a mean-field microkinetic model on optB88-vdW//rev-vdW-DF2 (worse than guessing on published processes) run on thermal ALD of Ir on Ir(211) from Ir(hfac)(CO)2, then H2, doses: 10 Pa for 2 s then 100 Pa for 10 s, with 5 s purges, hfac: hexafluoroacetylacetonate (remark: this model missed its lab check; every site acts as a step edge in the model; the precursor already loosens a ligand as it lands; the model has no sink for the precursor's carbon, so any that stays limits growth; no growth of Ir, with solid C favoured; that may be false, as this functional puts deposition too far uphill) finished: net number of Ir atoms deposited per unit area per cycle at 100 °C = 0.00 atoms/nm²